DFT results

## diffusion of the pair of substitutional Cu and a vacancy on Ti sites along the Σ13 (510)[001] symmetric tilt grain boundary in rock-salt TiN
DFT-r2SCAN results
remark: not checked against measurements
segregation energy of the defect from the TiN lattice interior (negative = trapped at the boundary): -1.42 eV